Calculated properties

DFT-r2SCAN gives InTi2B6 (R-3m) (remark: without LO-TO splitting) a highest Γ-point phonon frequency of 889 cm⁻¹.
PET-OMAD-S (machine-learned potential) predicts that HfZr3Au2 (P4mm) (remark: without LO-TO splitting) has a highest Γ-point phonon frequency of 200 cm⁻¹.
DFT-PBEsol predicts that InGa3P3Sb (P3m1) (-0.8% biaxial strain in the (11-20) plane) (remark: without LO-TO splitting) has a highest Γ-point phonon frequency of 367 cm⁻¹.
DFT-HSE06 predicts that Ba4Ge3O10 (I4/mmm) (ε_[110] = -1.5%, uniaxial) (remark: without LO-TO splitting) has a highest Γ-point phonon frequency of 609 cm⁻¹.
DFT-PBEsol gives CaLaLuZn (I4/mmm) (remark: without LO-TO splitting) a highest Γ-point phonon frequency of 182 cm⁻¹.
DFT-HSE06 predicts that Pd5LaP (P4/mmm) (remark: without LO-TO splitting) has a highest Γ-point phonon frequency of 281 cm⁻¹.
HSE06+D3(BJ) predicts that NbTiSe4 (P2/m) (+2% equibiaxial strain in (001), other strain components zero) (remark: without LO-TO splitting) has a highest Γ-point phonon frequency of 331 cm⁻¹.
DFT-HSE06 predicts that AgGaCl3Br (P1) (remark: without LO-TO splitting) has a highest Γ-point phonon frequency of 361 cm⁻¹.
DFT-r2SCAN predicts that Ag6SrF8 (R-3) (ε_[1-100] = -1.5%, uniaxial) (remark: without LO-TO splitting) has a highest Γ-point phonon frequency of 366 cm⁻¹.
optB88-vdW gives 1T-SnSe2 (P-3m1) (+4.5% shear strain between [11-20] and [1-100]) (remark: without LO-TO splitting) a highest Γ-point phonon frequency of 227 cm⁻¹.
DFT-PBEsol predicts that β1-AlCu3 (Fm-3m) (remark: without LO-TO splitting) has a highest Γ-point phonon frequency of 298 cm⁻¹.
DFT-PBEsol predicts that Ba3CdO4 (Cmmm) (on the lattice of Ba3SrO4) (remark: without LO-TO splitting) has a highest Γ-point phonon frequency of 404 cm⁻¹.
DFT-r2SCAN gives RhTi2 (I4/mmm) (ε_[001] = -1%, uniaxial) (remark: without LO-TO splitting) a highest Γ-point phonon frequency of 354 cm⁻¹.
MACE-MPA-0 (machine-learned potential) predicts that α-Cr2Ti (ε_biax = +3% in the (001) plane) (remark: without LO-TO splitting) has a highest Γ-point phonon frequency of 353 cm⁻¹.
DFT-PBEsol predicts that W3Ge5As (C2) (remark: without LO-TO splitting) has a highest Γ-point phonon frequency of 251 cm⁻¹.
DFT-PBEsol predicts that Be2AsN3 (Cmc2_1) (remark: without LO-TO splitting) has a highest Γ-point phonon frequency of 828 cm⁻¹.
MACE-MPA-0 (machine-learned potential) gives CsLuO2 (P63/mmc) (remark: without LO-TO splitting) a highest Γ-point phonon frequency of 489 cm⁻¹.
DFT-r2SCAN gives Al4N3P (P-43m) (ε_biax = +1.5% in the (001) plane) (remark: without LO-TO splitting) a highest Γ-point phonon frequency of 598 cm⁻¹.
DFT-r2SCAN predicts that BaSrF4 (R-3m) (remark: without LO-TO splitting) has a highest Γ-point phonon frequency of 308 cm⁻¹.
HISS gives Li2K2SeTe (P4mm) (ε_[110] = +2.4%, uniaxial) (remark: without LO-TO splitting) a highest Γ-point phonon frequency of 349 cm⁻¹.
PET-MAD-S 1.6 (machine-learned potential) gives Zr4CN3 (R-3m) (pressurized to 6 GPa) (remark: without LO-TO splitting) a highest Γ-point phonon frequency of 582 cm⁻¹.
HSE06+D3(BJ) predicts that MoNbS3Se (P3m1) (remark: without LO-TO splitting) has a highest Γ-point phonon frequency of 455 cm⁻¹.
DFT-PBEsol predicts that Ge3As4 (I-43d) (remark: without LO-TO splitting) has a highest Γ-point phonon frequency of 260 cm⁻¹.
DFT-PBEsol predicts that Rh3NbGe2 (P4/mmm) (remark: without LO-TO splitting) has a highest Γ-point phonon frequency of 222 cm⁻¹.